monoclinic TiTa<sub>4</sub>NbC<sub>6</sub> (space group Cm) by PET-OMAD-S (machine-learned potential) => heat of formation -0.75 eV/atom
GaAl2Sb3 (space group P3m1) by GW (G₀W₀@PBE) => theoretical band gap 1.03 eV
rhombohedral Cd<sub>4</sub>MnSe<sub>5</sub> (space group R3m) by DFT (PBEsol) (remark: doubtful: the average over energy may be far from the value at the Fermi level itself, and can even change the other way) => density of states within about 0.2 eV of the Fermi energy 0.011 states/eV per atom
trigonal MgCd<sub>5</sub>Se<sub>3</sub>Te<sub>3</sub> (space group P3m1) by HSEsol => theoretical direct band gap 1.161 eV
NaCl-type lanthanum monosulfide by DFT (PBEsol) => cell parameter a 5.804 Å, D<sub>calc</sub> 5.809 g/cc, mean NN distance 2.902 Å, shortest center-to-vertex distance in the La coordination polyhedron 2.902 Å, longest La bond length in the first coordination shell 2.902 Å; vs observed: a = 5.854 Å (cubic), density = 5.75 g/cm³ (cubic)
monoclinic Ga<sub>8</sub>Se<sub>5</sub>S<sub>3</sub> (space group Pm) by r2SCAN+rVV10 (remark: doubtful: it includes the strain energy of another functional's geometry) => heat of formation -0.73 eV/atom
rhombohedral BiSb<sub>3</sub>Te<sub>6</sub> (space group R3m), under biaxial strain of +1% in the (0001) plane by PBE+D3(BJ) => cell parameter a 4.344 Å, lattice constant c 59.23 Å, D<sub>calc</sub> 6.896 g/cc, mean NN distance 3.058 Å, shortest center-to-vertex distance in the Bi coordination polyhedron 3.068 Å, longest Bi bond length in the first coordination shell 3.238 Å
cadmium telluride, under biaxial strain of +1.5% in the (001) plane by DFT (LDA) => energy difference ΔE with respect to the unstrained lattice 2.010 meV per atom, average in-plane normal stress (+ tensile, − compressive) 0.632 GPa
monoclinic MoCrSe<sub>6</sub> (space group Pm) by PBE+D3(BJ) => D<sub>calc</sub> 4.872 g/cc, mean NN distance 2.228 Å, cell parameter a 5.603 Å, unit-cell edge length b 6.981 Å, lattice constant c 6.053 Å, β angle of the conventional unit cell 116.5 °
TaNb4P5 (space group C2/m) by optB86b-vdW => density of states within about 0.2 eV of the Fermi energy 0.616 states/eV per atom
beta-Ge3N4 (space group P63/m) by DFT (PBEsol) => ε(0) 10.2; vs observed: Ge3N4 (phase not stated): static permittivity = 6.5 (film)
2H delafossite AuAlO<sub>2</sub> by PBEsol+D3 => lowest q = 0 optical phonon frequency ν<sub>opt</sub> (minus sign if imaginary) 36.78 1/cm